DFT results

PBEsol predicts that Mo incorporated on the Nb sublattice in orthorhombic B2 Nb1 O6 Rb1 in #31 (1 in 4) has a net spin moment of the cell of 0.999 μB. r2SCAN+rVV10 gives a neutral He interstitial defect in rhombohedral Ca1 Ni2 O6 Ru1 in #146 (40-atom cell, from the pure elements) a formation energy of 1.14 eV. PBEsol+D3(BJ) predicts that orthorhombic As5 B4 Ga1 in #44 has a hole mass (harmonic mean over directions) of 0.268 m_e. HSE06 gives a neutral Be vacancy defect (site 2 of 2) in hexagonal Be2 Ru1 in #194 (36-atom cell, Be-rich) (remark: doubtful: it includes the strain energy of another functional's geometry) a formation energy of 2.13 eV.